Computed values

Compound  Space group  Functional  Result
RuSe2 (ruthenium diselenide)  Pnnm, orthorhombic  r²SCAN shifted to the HSE06 gap  refractive index along the a axis at 589 nm 5.75; refractive index n along [010] at λ = 589 nm 5.04; n (E ∥ c, λ = 589 nm) 4.76
Ra2AtBrF2  P4mm, tetragonal  r²SCAN+rVV10 shifted to the HSE06 gap  RI at 589 nm (polarization ⊥ c) 1.93; n (E ∥ c, λ = 589 nm) 1.91
Ba2ReO5  Pnma, orthorhombic  r²SCAN shifted to the HSE06 gap  refractive index along the a axis at 589 nm 2.46; refractive index n along [010] at λ = 589 nm 2.65; n (E ∥ c, λ = 589 nm) 2.24
Rb2PaI4Cl2  C2/m, monoclinic  r²SCAN+rVV10 shifted to the HSE06 gap  index of refraction at 589 nm for light polarized 48° from the c-axis 1.79; refractive index at 589 nm in a direction 39° from the a axis 1.86; refractive index n along [010] at λ = 589 nm 1.88
Na2CeTiCl8  P2/m  r²SCAN+U+rVV10 shifted to the HSE06 gap  refractive index at 589 nm in a direction 35° from the a axis 1.67; refractive index n along [010] at λ = 589 nm 1.73; index of refraction at 589 nm for light polarized 37° from the c-axis 1.77
LiMn2Cr3O8  R3m, rhombohedral  r²SCAN+U shifted to the HSE06 gap  RI at 589 nm (polarization ⊥ c) 2.25; n (E ∥ c, λ = 589 nm) 2.35
K3AgCr2O8  P-3m1, trigonal  r²SCAN shifted to the HSE06 gap  RI at 589 nm (polarization ⊥ c) 2.09; n (E ∥ c, λ = 589 nm) 2.08
akatoreite (Mn9Al2Si8O24(OH)8)  -  r²SCAN+U shifted to the HSE06 gap  index of refraction at 589 nm for light polarized 32° from the c-axis 1.69; refractive index at 589 nm in a direction 48° from the a axis 1.69; refractive index at 589 nm in a direction 31° from the b axis 1.71
Gd5As2O10Br  C2/m, monoclinic  r²SCAN shifted to the HSE06 gap  n (E ∥ c, λ = 589 nm) 2.06; refractive index n along [010] at λ = 589 nm 2.11; n(589 nm) for E ⊥ bc 2.14
C4H16B5NO11  P1  r²SCAN+rVV10 shifted to the HSE06 gap  refractive index at 589 nm in a direction 36° from the a axis 1.48; index of refraction at 589 nm for light polarized 19° from the c-axis 1.49; refractive index at 589 nm in a direction 52° from the b axis 1.53
K2(O2)Cl2  P-3m1, trigonal  r²SCAN+rVV10 shifted to the HSE06 gap  RI at 589 nm (polarization ⊥ c) 1.54; n (E ∥ c, λ = 589 nm) 1.59
ZnTiF6 (zinc hexafluorotitanate)  R-3, rhombohedral  r²SCAN shifted to the HSE06 gap  RI at 589 nm (polarization ⊥ c) 1.58; n (E ∥ c, λ = 589 nm) 1.59